DFT results

crystal & case & theory & remark & result \\
\hline
gas-phase dissociation PCl2(OiPr)⁻ → PCl2 + OiPr⁻ & - & ωB97M-V//ωB97X-D3(BJ) & not checked against measurements & ΔE$_{diss}$(0 K) 2.91 eV \\
TiN(100) (clean surface) & reaction [C6H13S]* + MoCl5 → Cl* + [C6H13S]MoCl4 at a full inhibitor layer of hexanethiol (bound by HexSH → C6H13S* + ½ H2; 5.6 per nm²), less one molecule per cell,, lateral cell area: 1.78 nm² & rev-vdW-DF2//r2SCAN+rVV10 & not checked against measurements; from a constrained structure, not a true saddle; the products lie above the transition state & E$_{TS}$ relative to the separated reactants -0.07 eV \\
gaseous TiCpCl3 & name: trichloro(cyclopentadienyl)titanium & ωB97X-D3(BJ) & - & Ti partial atomic charge (Hirshfeld) 0.35 e; charge on the Cp moiety from Hirshfeld population analysis 0.17 e; net charge on each Cl atom from Hirshfeld population analysis -0.17 e \\
non-crystalline InGaZnO$_{4}$ & O atom (neighbours Ga at 1.86 Å (which has 4 O), Ga at 1.96 Å (5 O), Zn at 2.09 Å (4 O), In at 2.61 Å (5 O); 3.42 Å from the defect) at an O vacancy holding two H (charge +1; as H2; the missing O was bonded to 2 In and 1 Ga; nearest metals In at 2.1 Å, Ga at 2.3 Å, In at 3.0 Å, Ga at 3.7 Å and Ga at 3.8 Å) & LAK on r2SCAN geometries & a learned potential made the glass; it may ionize in a larger cell; this form is never the stable one in HSE06 & spin-up minus spin-down s-electron count in the atomic PAW sphere 0.008 electrons; p component of the local spin magnetization in the PAW sphere 0.034 electrons \\
AlMe2Cl adsorbed on α-cristobalite SiO2(101) with 4.9 NH2 per nm² & coverage 0.61 per nm², intact & RPA@PBEsol//r2SCAN+rVV10 & not checked against measurements; counts from the monomer, though the vapour can be largely dimers; the surface is metastable, as it has a lower form & E$_{ads}$ (negative for stable adsorption) -1.62 eV \\
SiGe (F-43m) with B on 3.12% of the Ge sites (7.3×10²⁰ cm⁻³) & ordered alloy, periodic array of neutral dopants, at the undoped r2SCAN lattice, no spin-orbit coupling & r²SCAN & the same calculation in HSE06 missed its lab check & hole optical mass from rigid-band filling of the pure host to the same carrier concentration 0.317 m_0; unscreened ħω_p (undoped host, rigid bands, same hole concentration) 1.78 eV \\
clean W(110) surface & reaction Hf(OtBu)4 → C16H35HfO4* + H* (by C-H scission; Hf(OtBu)4 = tetrakis(tert-butoxo)hafnium), lateral cell area: 1.48 nm² & r2SCAN+rVV10 & not checked against measurements & energy of the adsorbed products relative to the separated reactants -4.15 eV \\
bixbyite In$_{2}$O$_{3}$ & Y substitutional on In, In position of site symmetry C2, charge state 0, defect density 1E20/cm³ & HSE06 (partly with r2SCAN force constants) + T-matrix and Boltzmann transport & the same calculation in r2SCAN missed its lab check & avg. phonon-defect scattering rate (ΔM only, f = 0.5 THz) 0.00074 ns⁻¹; avg. phonon-defect scattering rate (ΔM only, f = 1 THz) 0.012 ns⁻¹; avg. phonon-defect scattering rate (ΔM only, f = 1.5 THz) 0.061 ns⁻¹; avg. phonon-defect scattering rate (ΔM only, f = 2 THz) 0.21 ns⁻¹; avg. phonon-defect scattering rate (ΔM only, f = 3 THz) 1.5 ns⁻¹; avg. phonon-defect scattering rate (ΔM only, f = 4 THz) 6.2 ns⁻¹ \\